- otherwise uncovered Si0.5Ge0.5(001)-2×1, commensurate with the silicon lattice at −2.0% strain, reaction CH2* → CH* + H* (decomposition of an adsorbed fragment; the group's H moves to a surface Si atom that is two bonds from its site) bridging the two atoms of one dimer (Si and Si), 2.36 nm² cell: r²SCAN+rVV10 (remark: one random arrangement of the alloy) length of the new H-Si bond in the product 1.50 Å
- dimerized Si(100)-(2×1) surface saturated with one Cl atom per dimer atom, reaction Cl* + SiHCl3 → H* + SiCl4, 1.18 nm² cell: r²SCAN+rVV10 length of the new H-Si bond in the product 1.49 Å